Calculated properties

With transition-state theory on r2SCAN+rVV10 (no better than guessing on published processes), we obtain for the initial uptake of methylsilane with no inhibitor on 2×1 reconstruction of Si(100) saturated with one Cl per dimer atom, compared against amorphous SiO2 carrying 4.1 OH per nm² (gas-phase precursor at a pressure of 10 Pa) (remark: this method missed its lab check on sticking probabilities; first steps on ideal surfaces, not a film's selectivity; one patch of a glass that a learned potential made; the limits are for a further step that takes 1 s or no time; the slab has a lower form; this approach missed its lab check on selectivity; uptake on Cl-terminated Si may be too high) a log10 relative uptake rate (Cl-terminated Si vs. SiO2, 400 °C, lower limit) of -11.7, a log10 relative uptake rate (Cl-terminated Si vs. SiO2, 500 °C, lower limit) of -11.9, a log10 relative uptake rate (Cl-terminated Si vs. SiO2, 600 °C, lower limit) of -12.0, an upper limit at 400 °C of log10(uptake rate on Cl-terminated Si / uptake rate on SiO2) of -2.5, an upper limit at 500 °C of log10(uptake rate on Cl-terminated Si / uptake rate on SiO2) of -2.1 and an upper limit at 600 °C of log10(uptake rate on Cl-terminated Si / uptake rate on SiO2) of -1.8.